{"formula": "KHCl2", "sg": "R-3m", "case": "on the lattice of KHBr2", "xc": "AM05", "single-crystal elastic constant C33 [GPa]": 13.30, "single-crystal elastic constant C44 [GPa]": 1.83, "polycrystalline Poisson's ratio ν (Hill average)": 0.205, "isotropic aggregate VP [km s⁻¹]": 2.289, "vt (polycrystal) [km s⁻¹]": 1.395, "Debye temperature derived from elastic moduli [K]": 136.5}
{"formula": "Cu3GaTe4", "sg": "I-42m", "xc": "r2SCAN", "single-crystal elastic constant C33 [GPa]": 70.90, "single-crystal elastic constant C44 [GPa]": 21.47, "polycrystalline Poisson's ratio ν (Hill average)": 0.384, "isotropic aggregate VP [km s⁻¹]": 3.563, "vt (polycrystal) [km s⁻¹]": 1.547, "Debye temperature derived from elastic moduli [K]": 175.5}
{"formula": "HgMg5Se4Te2", "sg": "P3m1", "xc": "PBEsol", "single-crystal elastic constant C33 [GPa]": 65.13, "single-crystal elastic constant C44 [GPa]": 11.67, "polycrystalline Poisson's ratio ν (Hill average)": 0.364, "isotropic aggregate VP [km s⁻¹]": 3.774, "vt (polycrystal) [km s⁻¹]": 1.746, "Debye temperature derived from elastic moduli [K]": 191.0}
{"formula": "Al4Co5", "sg": "I4/mmm", "case": "in the unit cell of Fe4Co5", "xc": "r2SCAN", "single-crystal elastic constant C33 [GPa]": 267.4, "single-crystal elastic constant C44 [GPa]": 162.4, "largest local magnetic moment (spin contribution) [μB]": 1.601, "polycrystalline Poisson's ratio ν (Hill average)": 0.267, "isotropic aggregate VP [km s⁻¹]": 7.214, "vt (polycrystal) [km s⁻¹]": 4.068}
{"formula": "MgS", "sg": "P63mc", "case": "started as P63mc", "xc": "r2SCAN", "single-crystal elastic constant C33 [GPa]": 102.3, "single-crystal elastic constant C44 [GPa]": 18.68, "polycrystalline Poisson's ratio ν (Hill average)": 0.343, "isotropic aggregate VP [km s⁻¹]": 6.585, "vt (polycrystal) [km s⁻¹]": 3.220, "Debye temperature derived from elastic moduli [K]": 381.0}
{"formula": "Cu3S2Se", "sg": "R3m", "xc": "HSE06", "single-crystal elastic constant C33 [GPa]": 127.9, "single-crystal elastic constant C44 [GPa]": 15.46, "polycrystalline Poisson's ratio ν (Hill average)": 0.440, "isotropic aggregate VP [km s⁻¹]": 4.244, "vt (polycrystal) [km s⁻¹]": 1.394, "Debye temperature derived from elastic moduli [K]": 179.2}
{"formula": "COS", "sg": "R3m", "xc": "r²SCAN+D3(BJ)", "single-crystal elastic constant C33 [GPa]": 31.12, "single-crystal elastic constant C44 [GPa]": 2.46, "polycrystalline Poisson's ratio ν (Hill average)": 0.258}
{"formula": "BaPd3Ni2", "sg": "P6/mmm", "xc": "r2SCAN", "single-crystal elastic constant C33 [GPa]": 202.3, "single-crystal elastic constant C44 [GPa]": 56.03, "polycrystalline Poisson's ratio ν (Hill average)": 0.330, "isotropic aggregate VP [km s⁻¹]": 4.400, "vt (polycrystal) [km s⁻¹]": 2.218, "Debye temperature derived from elastic moduli [K]": 284.9}